Simulation summary

## H-covered Ge(111), reaction Si(SiH3)4(g) + H* → Si(SiH3)3* + SiH4(g) (exchange with a surface group; the two bonds swap partners) at a surface Ge atom, 1.25 nm² supercell
rev-vdW-DF2//r2SCAN+rVV10 results
remark: not checked against measurements
reaction energy (from the separated reactants to the separated products): -0.57 eV

## the reaction NiCl2* → NiCl* + Cl* on Al/Ni-terminated NiAl(110) precovered with 7.5 CH3 per nm², 0.94 nm² cell
harmonic transition-state theory on r2SCAN+rVV10//rev-vdW-DF2 results
remark: the same calculation in rev-vdW-DF2 missed its lab check on clean surfaces' barriers; the layer has a lower arrangement that the search missed; the saddle has no imaginary mode on a rigid slab; the layer rearranges into a higher form than its reference, and a lower one may exist; the barrier may be too low, as DFT didn't follow the whole path
log10 of the reaction probability per collision from the gas (300 °C, if the layer doesn't block it): 0.0

## adsorbed CH$_3$NC(CH$_2$)NCH$_3$ on θ-CuAl$_2$(101) with mixed Al/Cu termination
r2SCAN+rVV10//rev-vdW-DF2 results
remark: the same calculation in rev-vdW-DF2 missed its lab check
formation energy (against CH4(g), NH3(g) and H2(g)): 4.26 eV

## a-In-Ga-O (cation ratio In:Ga = 1:5), O atom (neighbours Ga at 1.86 Å (which has 4 O), Ga at 1.87 Å (5 O), In at 2.05 Å (5 O); 3.35 Å from the defect) at an O vacancy (charge 0; the missing O was bonded to 1 In and 2 Ga; nearest metals Ga at 1.3 Å, Ga at 1.4 Å, In at 2.6 Å, Ga at 3.3 Å and In at 3.7 Å), broadening of 1 eV, energy axis shifted so the ZnO peak matches experiment
LAK with a full core hole on r2SCAN geometries results
remark: not checked against measurements; a learned potential made the glass
peak cross-section of the O K-edge absorption (1st of 3 peaks): 0.87 Mb
peak cross-section of the O K-edge absorption (2nd of 3 peaks): 0.93 Mb
peak cross-section of the O K-edge absorption (3rd of 3 peaks): 0.87 Mb

## AlN(10-10) (clean surface), surface Al atom (bonded to 3 N, and to N of the adsorbate; level with the adsorbate-free surface's top heavy atom; one of 2 alike) beside reacted HfCp(NMe2)3 (split into C9H17HfN2 (on Al and N) and C2H6N (on Al)), adsorbate coverage of 0.59 per nm²
PBEsol ΔSCF on r2SCAN+rVV10 geometries results
remark: its lab check passed, but had no case like this; other products may be lower
core-level Al 2p3/2 binding-energy shift (relative to the substrate's own line): 0.58 eV

## Rh(111) (clean), band of the in-plane vibration of H bonded to three Rh (the higher in wavenumber of 2 such; one mode per cell) at the reacting site after the step H2O → OH* + H* (H2O dissociates at a bond to H), 1.0 nm² surface cell
rev-vdW-DF2 results
remark: not checked against measurements; the product may have lower forms
infrared intensity (per cell, field normal to the surface): 0.0 km/mol

## the second transition state in the aqueous cleavage of the Si-O bond of Si(OH)3-OSi(NH2)3 (a cluster model of silicon oxynitride) by HF with H3O⁺, 3 further explicit waters, etchant at 1 mol/L, its parts already together, associative path; at this point: Si-O breaks and H transfer
B3LYP-D4/C-PCM results
Si-O distance (bond to the leaving group): 2.102 Å
magnitude of the imaginary frequency: 500 cm-1

## ZnInGaO4 in R3m, Y on In's site, ordered model, neutral
PBEsol (partly with r2SCAN force constants) + T-matrix results
remark: not checked against measurements; the real, disordered material conducts heat much less well
lowest resonant phonon-scattering frequency (sharp or broad, from the scattering phase shifts): 2.5 THz